Simulation summary

amorphous SiO₂ surface with an OH density of 4.1 nm⁻², reaction O-H* + HfCp(NMe2)3 → O-Hf(C5H5)(NMe2)2* + HNMe2 (HfCp(NMe2)3 = (cyclopentadienyl)tris(dimethylamido)hafnium) at a full inhibitor layer of (dimethylamino)trimethylsilane (bound by SiMe3(NMe2) + H* → SiC3H9* + C2H7N; 2.8 per nm²), less one molecule per cell,, 1.45 nm² of surface per supercell
functional: ωB97M-V//r2SCAN+rVV10
remark: not checked against measurements; one patch of a glass that a learned potential made; the slab has a lower form
transition-state energy (relative to the separated reactants): -0.65 eV
activation barrier (from the adsorbed state): 0.20 eV
shift of the transition-state energy by the inhibitor (inhibited less uninhibited surface, each at its best site): 1.06 eV
reaction energy (from the separated reactants to the adsorbed products): -1.35 eV
reaction energy (from the separated reactants to the separated products): -1.19 eV